1. 2% biaxially stretched free-standing 2H-MoS$_2$ monolayer containing one sulfur monovacancy: HSE06 q at E$_F$ = E$_{VBM}$ + E$_g$/2 0.00 e, largest stable q (signed) 0.00 e, minimum stable charge state -1 e